With r2SCAN+rVV10, we obtain for Ba2OS (space group Cmc21) a valence-band separation E_v1 − E_v2 of 0.02 eV.
Calculations on rhombohedral KZnP3O9 (space group R3) with r2SCAN yield a valence-band separation E_v1 − E_v2 of 0.00 eV.
Calculations on monoclinic Ba2PbThO6 (space group P21/c) with r2SCAN yield a valence-band separation E_v1 − E_v2 of 0.00 eV.
Calculations on YTiNbO6 (space group P-31c) with r2SCAN yield a valence-band separation E_v1 − E_v2 of 0.00 eV.
With r2SCAN+rVV10, we obtain for Fr2LaAgBr6 (space group Fm-3m) a valence-band separation E_v1 − E_v2 of 0.00 eV.
Calculations on trigonal Ba2(BO3)Br (space group P-3m1) with r2SCAN yield a valence-band separation E_v1 − E_v2 of 0.17 eV.
Calculations on tetragonal RbTl(SH)2 (space group I4/m) with r2SCAN yield a valence-band separation E_v1 − E_v2 of 0.05 eV.
With r2SCAN+rVV10, we obtain for monoclinic Bi3Se2S2Cl (space group C2/m) a valence-band separation E_v1 − E_v2 of 0.79 eV.
With r2SCAN, we obtain for trigonal CsTlTiF6 (space group P312) a valence-band separation E_v1 − E_v2 of 1.28 eV.
Calculations on orthorhombic Rb3NaBr4 (space group Cmmm) with r2SCAN+rVV10 yield a valence-band separation E_v1 − E_v2 of 0.00 eV.
Calculations on rhombohedral Sm2H4S (space group R-3m) with r2SCAN yield a valence-band separation E_v1 − E_v2 of 1.79 eV.
With r2SCAN, we obtain for triclinic Li9CrN5 (space group P-1) a valence-band separation E_v1 − E_v2 of 0.04 eV.
With r2SCAN, we obtain for β-MoSi2 (space group P6222) a valence-band separation E_v1 − E_v2 of 1.16 eV.
With r2SCAN, we obtain for cubic Ba2LuAuO6 (space group Fm-3m) a valence-band separation E_v1 − E_v2 of 0.00 eV.
Calculations on monoclinic Rb2Zn3F8 (space group C2/m) with r2SCAN yield a valence-band separation E_v1 − E_v2 of 0.26 eV.
Calculations on monoclinic NaAgRe2O8 (space group C2/m) with r2SCAN+rVV10 yield a valence-band separation E_v1 − E_v2 of 0.05 eV.